Computed values

When a (10-10) film of Nb2Co3Sn (about 9 Å thick (on the ordered crystal's own axes), with Ni for the outermost Co) is calculated with PBEsol, the DOS near E_F (about ±0.2 eV) is 1.256 states/eV per atom.
We ran HSE06 on C49 Si2Ti and found that its DOS near E_F (about ±0.2 eV) is 0.201 states/eV per atom.
When the (100) surface of CuClI (space group P-1) (8.1 Å film) is calculated with r²SCAN+D4+SOC, the DOS near E_F (about ±0.2 eV) is 1.022 states/eV per atom.
When AgCu9 (space group #47) is calculated with r2SCAN, the DOS near E_F (about ±0.2 eV) is 0.278 states/eV per atom.
We ran mBEEF on a (11-20)-oriented surface of HfNZr (space group #156) (14.5 Å thick) and found that its DOS near E_F (about ±0.2 eV) is 0.684 states/eV per atom.
We ran r2SCAN on a (100)-oriented film of BaPRuZn (thickness t ≈ 8 Å (ordered-cell indices), Ni substitution at the outermost Ru sites) and found that its DOS near E_F (about ±0.2 eV) is 0.412 states/eV per atom.
When a (101)-oriented surface of Al2Co3W (space group #123) (10.5 Å thick) is calculated with optB88-vdW, the DOS near E_F (about ±0.2 eV) is 0.655 states/eV per atom, the degree of spin polarisation around E_F is 5.19 % and the highest spin moment of any atom is 0.793 μ_B.
When the (10-10) surface of Y3PdAl5 (space group P-62m) (6.0 Å film) is calculated with HSE06, the DOS near E_F (about ±0.2 eV) is 0.782 states/eV per atom.
When a (100)-oriented surface of Ca2InIr2 (space group #127) (13.7 Å thick) is calculated with WC, the DOS near E_F (about ±0.2 eV) is 0.496 states/eV per atom.
When the (110) surface of HfNbTi3C5 (space group I4mm) (6.6 Å film) is calculated with HSE06, the DOS near E_F (about ±0.2 eV) is 0.131 states/eV per atom.
We ran PBEsol on a (110)-oriented surface of Nb2TiV (space group #216) (9.0 Å thick) and found that its DOS near E_F (about ±0.2 eV) is 1.655 states/eV per atom, its degree of spin polarisation around E_F is -5.40 % and its highest spin moment of any atom is 0.965 μ_B.
When Ta3V (space group #225) is calculated with r²SCAN+rVV10, the DOS near E_F (about ±0.2 eV) is 1.458 states/eV per atom and the average v_F is 4.767 10⁵ m/s.